Computed values

| crystal | space group | case | method | remark | result |
|---|---|---|---|---|---|
| amorphous HfO2 surface with an OH density of 6.7 nm⁻² | - | reaction Hf(NMe2)4 → HfC8H24N4(H)* (in which the surface's O-H bond parts, with what it took from the surface in brackets; Hf(NMe2)4 = tetrakis(dimethylamido)hafnium) at a full inhibitor layer of butanethiol (bound by BuSH + OH* → C4H9S* + H2O; 3.3 per nm²), less one molecule per cell,, surface cell area 1.19 nm², p = 10 Pa | transition-state theory on HSE06-D3(BJ)//r²SCAN+rVV10 | not checked against measurements; from a constrained structure, not a true saddle; one patch of a glass that a learned potential made; the product can fall back, so it assumes a further step that takes 1 s; with estimated vibrations | log10 of the net turnover frequency in s⁻¹ at 150 °C, neglecting competing reactions 1.3; log10 of the net turnover frequency in s⁻¹ at 250 °C, neglecting competing reactions -3.0; log10 of the net turnover frequency in s⁻¹ at 350 °C, neglecting competing reactions -5.8 |
| unsupported 5-cation-layer ZrO2 (101) slab cleaved from the centrosymmetric orthorhombic Pbcn phase | - | Miller indices referred to a 5.0 × 5.6 × 5.2 Å cell, clean surface | r²SCAN+rVV10 | not checked against measurements; the Pbcn crystal isn't quite a minimum; the film left that phase as it relaxed, and what it became depends on the search | mean cation–O bond length for 2-coordinate O on the lower-vacuum-level side 2.14 Å; ⟨q_Bader⟩ of O bound to 2 cations at the lower-E_vac surface -1.38 e; mean cation–O bond length for 3-coordinate O on the lower-vacuum-level side 2.16 Å; ⟨q_Bader⟩ of O bound to 3 cations at the lower-E_vac surface -1.31 e; mean cation–O bond length for 4-coordinate O on the lower-vacuum-level side 2.26 Å; ⟨q_Bader⟩ of O bound to 4 cations at the lower-E_vac surface -1.34 e |
| a-SiO2 with a free-OH surface coverage of 1.4 groups/nm² | - | etch step (*O)3SiF + HCl(g) → (*O)2SiClF + *OH (HCl breaking the Si-O back bond), Si site, starting coordination 1 F (1.58 Å) + 3 O (1.62, 1.64, 1.66 Å), rupture of the 1.66 Å bond, lateral cell area 1.45 nm² | HSE06-D3(BJ)//r²SCAN+rVV10 with a CCSD(T) cluster correction | r2SCAN+rVV10 missed its lab check on barriers; one patch of a glass that a learned potential made; one site of one small amorphous model; the surface is metastable, as it has a lower form | activation barrier relative to the adsorbed reactants 1.06 eV; transition state energy E_TS referenced to the free reactants 0.76 eV; reverse barrier 1.87 eV |
| a-InZnO (In:Zn = 1:5) | - | In atom (bonded to 5 O; 2.80 Å from the defect) at interstitial H (charge -1; as a hydroxyl; nearest metals Zn at 2.3 Å, Zn at 2.4 Å, Zn at 2.4 Å, Zn at 2.5 Å and In at 2.8 Å) | r2SCAN meta-GGA | not checked against measurements; a learned potential made the glass; it may ionize in a larger cell; metals trap two of the electrons, and in HSE06 such forms are almost never as stable as charge +1; without the cell's charged background, about 0.2 eV higher per unit of positive charge; with the core hole its sign may differ | In 1s binding energy shift in the initial-state approximation, relative to the In mean in the pristine film 0.46 eV; initial-state In 1s core-level binding energy shift relative to the same atom in the defect-free structure 0.01 eV |
| gas-phase dissociation AsH2(OMe) → AsH(OMe) + H | - | - | PBE0-D3(BJ)//ωB97X-D3(BJ) | not checked against measurements | bond cleavage energy at 0 K 2.86 eV |
| amorphous TiO2 surface with an OH density of 4.1 nm⁻² | - | reaction O-H* + Ru(EtCp)2 → O-Ru(EtCp)* + EtCpH (Ru(EtCp)2 = bis(ethylcyclopentadienyl)ruthenium) at a full inhibitor layer of ethanol (bound by EtOH + OH* → C2H5O* + H2O; 4.1 per nm²), less one molecule per cell,, simulation cell cross-section 1.46 nm² | r²SCAN+rVV10 | not checked against measurements; one patch of a glass that a learned potential made | reaction energy from the separated reactants to the adsorbed products 0.59 eV |
| interstitial H in amorphous In-Ga-Zn oxide (In:Ga:Zn = 3:1:1) | - | charge -1, with H bonded to In at 1.89 Å, In at 2.20 Å, and 2.53 Å from the nearest O | r2SCAN meta-GGA | a learned potential made the glass; this method's wavenumbers just missed their lab check | wavenumber of the stiffest harmonic H mode 1275 1/cm; Bader atomic charge of H -0.48 e |
| low-density amorphous structure of InGaZnO4 at 5.24 grams per cubic centimetre | - | O atom (bonded to 2 In and 1 Zn; 3.83 Å from the defect) at an O vacancy (charge 0; the missing O was bonded to 1 In, 1 Ga and 1 Zn; nearest metals Ga at 1.5 Å, In at 1.9 Å, Zn at 3.0 Å, Zn at 3.4 Å and Zn at 3.7 Å) | HSE06 on r²SCAN geometries | such values missed their lab check; a learned potential made the glass | ¹⁷O quadrupole coupling C_Q (eQV_zz/h) 5.15 MHz |
| Ir self-diffusion along the Σ3 (112)[1-10] symmetric tilt grain boundary in fcc Ir | - | - | DFT (PBEsol) | the same calculation in r2SCAN missed its lab check | vacancy formation energy E_v^f (Ir) 1.69 eV; Ir self-interstitial formation energy 4.30 eV |
| one Sc atom on free-standing monolayer 1H-WS2 with two S vacancies, one in each face and as close as they can be | - | - | RPBE on r²SCAN+rVV10 geometries | not checked against measurements | energy barrier for passing through the monolayer from the landing site 5.43 eV |
| wz-Al0.67Sc0.33N with a cation-site Ga concentration of 16.7% | - | (0001)-oriented film at 0% biaxial strain, single Al24Sc16Ga8N48 special quasirandom structure | r²SCAN+rVV10 | not checked against measurements | lattice constant a 3.270 Å; cell parameter c 5.049 Å |
| Bi-doped SiGe (F-43m, 2.2×10²⁰ cm⁻³, 0.926% of Si sites substituted) | - | chemically ordered alloy, periodic neutral impurities, r2SCAN lattice of the undoped host | r2SCAN meta-GGA | the same calculation in HSE06 missed its lab check | optical effective mass change with SOC relative to the value without SOC (undoped host, rigid bands, equal electron count) -1 % |
| one boron atom on free-standing single-layer hexagonal BN containing a single nitrogen vacancy | - | the relaxed defect's two sides differ, and one is called the upper, where it lands from above | r²SCAN+rVV10 | - | height above the sheet's mid-plane 0.57 Å; QTAIM charge of B 0.30 e; magnetic moment in the PAW sphere of B 0.00 μB; shortest distance from the guest B to the sheet's B 1.63 Å; maximum atomic displacement Δr_max within the membrane 1.03 Å; net magnetic moment 0.00 Bohr magnetons |
| single Cu adatom at a close-packed step on Cu(100) | - | - | transition-state theory on RPBE with r²SCAN+rVV10's prefactor | the same calculation in r2SCAN+rVV10 missed its lab check on barriers; the prefactor is assumed, and may be tenfold off | single-path rate of adatom descent at the step via atomic exchange at 25 °C 1700 s⁻¹; single-path rate of adatom descent at the step via atomic exchange at 100 °C 130000 s⁻¹; single-path rate of adatom descent at the step via atomic exchange at 250 °C 1.8e+07 s⁻¹; single-path rate of adatom descent at the step via atomic exchange at 400 °C 2.7e+08 s⁻¹ |
| 1T-ZrS2 (monolayer, free-standing), defect: Ni adatom | - | - | HSE06 hybrid DFT | such sites, shapes and spins missed their lab check | N_↑ − N_↓ (q = +2) 2 Bohr magnetons; distance from Ni to the nearest S atom, charge state q = +2 2.24 Å; out-of-plane height of Ni above the monolayer's outer atomic plane in the +2 charge state 1.01 Å; Bader net charge on nickel in charge state +2 0.91 e; N_↑ − N_↓ (q = +1) 1 Bohr magnetons; distance from Ni to the nearest S atom, charge state q = +1 2.22 Å |
| Hf2Si | I4/mcm | point defect N_i | r²SCAN + defect scattering theory | not checked against measurements | Δρ_0,avg/c in the dilute limit 64.2 μΩ cm per at.%; a-axis residual resistivity per atomic percent in the dilute limit 82.9 μΩ cm per at.%; out-of-plane (c-axis) residual resistivity per at.%, dilute limit 27.0 μΩ cm per at.% |